Simulation summary

DFT (PBEsol) run on Ag2Cu3Ru4 (space group Imm2), at 6 GPa finished: calculated band gap = 0.00 eV